an adatom of In on free-standing monolayer 2H-WSe2
functional: r2SCAN+rVV10
charge state with the lowest formation energy at midgap E<sub>F</sub>: 1 e